Calculated properties

Task: estimate the r2SCAN result for the bound Br–vacancy pair, with the vacancy on the Al site, in scandium trialuminide (Al₃Sc) (Pm-3m) (remark: not checked against measurements).
Answer: log10 of the vacancies per host atom needed to trap half of the Br (100 °C) -49.9, log10 of the vacancies per host atom needed to trap half of the Br (400 °C) -27.7 and log10 of the vacancies per host atom needed to trap half of the Br (800 °C) -17.4